According to r2SCAN, a neutral As vacancy (site 1 of 2) in Ga4AsSb3 (Cm) (32-atom cell) has a mean outward displacement of first-shell atoms from the defect site of -0.192 angstrom and a maximum host-atom displacement of 0.831 angstrom.
According to r2SCAN, a neutral Bi-on-Ti antisite (site 2 of 2) in Ti4GeC2Bi (P-6m2) (32-atom cell) has a mean outward displacement of first-shell atoms from the defect site of 0.146 angstrom and a maximum host-atom displacement of 0.317 angstrom.
According to r2SCAN, a neutral vacant selenium site (6-fold site) in Ba3MgLa3Se8 (R-3m, no. 166) (30-atom cell) has a mean outward displacement of first-shell atoms from the defect site of -0.028 angstrom and a maximum host-atom displacement of 0.051 angstrom.
According to r2SCAN, a neutral vacant zinc site (next to 2 V and 10 Zn) in VZn7 (Fm-3m, no. 225) (32-atom cell) has a mean outward displacement of first-shell atoms from the defect site of -0.233 angstrom and a maximum host-atom displacement of 2.555 angstrom.
At the r2SCAN level, a neutral zinc-on-palladium antisite (site 2 of 7) in Pd14ZnAs (Amm2, no. 38) (32-atom cell) shows a mean outward displacement of first-shell atoms from the defect site of -0.028 angstrom and a maximum host-atom displacement of 0.122 angstrom.
According to r2SCAN, a neutral As vacancy in Ti6ZnAs2 (P31m) (54-atom cell) has a mean outward displacement of first-shell atoms from the defect site of -0.065 angstrom and a maximum host-atom displacement of 0.392 angstrom.
At the r2SCAN level, a neutral Sc-on-Ir antisite in Sc2IrO6 (P42/mnm) (36-atom cell) shows a mean outward displacement of first-shell atoms from the defect site of 0.154 angstrom and a maximum host-atom displacement of 0.170 angstrom.
At the r2SCAN level, a neutral Rh-on-Te antisite (site 1 of 2) in La4RhPtTe2 (P2/m) (32-atom cell) shows a mean outward displacement of first-shell atoms from the defect site of -0.247 angstrom and a maximum host-atom displacement of 0.261 angstrom.
According to PBEsol, a neutral vacant ytterbium site in LiYbW2O8 (P2/c, no. 13) (48-atom cell) has a mean outward displacement of first-shell atoms from the defect site of -0.061 angstrom and a maximum host-atom displacement of 0.883 angstrom.
According to r2SCAN, a neutral vacant oxygen site (site 1 of 4) in Fe2P2O7 (P21/c, no. 14) (44-atom cell) has a mean outward displacement of first-shell atoms from the defect site of -0.425 angstrom and a maximum host-atom displacement of 0.609 angstrom.
According to r2SCAN, a neutral vacant calcium site (next to 1 Ca, 3 La and 12 Ni) in Ca3LaNi8 (R3m, no. 160) (36-atom cell) has a mean outward displacement of first-shell atoms from the defect site of -0.058 angstrom and a maximum host-atom displacement of 0.572 angstrom.
At the r2SCAN level, a neutral vacant copper site in SrCu4As2 (P42/mnm, no. 136) (28-atom cell) shows a mean outward displacement of first-shell atoms from the defect site of 0.012 angstrom and a maximum host-atom displacement of 0.095 angstrom.